Calculated properties

fluorinated monoclinic HfO2(-111) surface (18.3 F/nm²), N atom (bonded to 2 C and Si) of intact adsorbed SiH3(NiPr2), surface coverage 0.76 nm⁻²
functional: r²SCAN ΔSCF on r²SCAN+rVV10 geometries
remark: not checked against measurements; the surface is metastable, as it has a lower form; a bond of the surface opens
shift in N 1s binding energy from that of N bonded to 2 C and Si in SiH3(NiPr2) vapor: 0.22 eV
initial-state component of the N 1s core-level binding energy shift, referenced to N bonded to 2 C and Si in isolated gas-phase SiH3(NiPr2): 1.32 eV
final-state part of the N 1s binding-energy shift vs. N bonded to 2 C and Si in gas-phase SiH3(NiPr2): -1.10 eV

SiO2(101) (α-cristobalite, single SiOH: 4.9 nm⁻²), N atom (in C6H17HfN2O; bonded to 2 C and Hf; one of 2 alike) of the adsorbed product of the step O-Hf(NEtMe)3* + H2O → O-Hf(NEtMe)2(OH)* + HNEtMe (earlier: Hf(NEtMe)4 binds at O-H and loses NEtMe as HNEtMe), surface coverage 0.61 nm⁻²
functional: r²SCAN ΔSCF on r²SCAN+rVV10 geometries
remark: not checked against measurements; the product may have lower forms
N 1s core-level shift relative to N bonded to 2 C and one Hf in gas-phase Hf(NEtMe)4: -0.03 eV